PBEsol on HSE06 geometries predicts that a vanadium-for-In substitution in bixbyite In2O3 (charge 0, spin 1, on the In site with 6 O at a mean 2.19 Å, about C2 symmetry, nucleus: V with 6 O at 2.02 to 2.15 Å, part of the defect and with the most spin) (remark: transition-metal guests' couplings missed their lab check; the orbital term is left out, and may be large) has an isotropic ⁵¹V hyperfine coupling constant of -90.8 MHz and an axial anisotropy (A∥ − A_iso)/2 of the ⁵¹V hyperfine tensor of 19.5 MHz.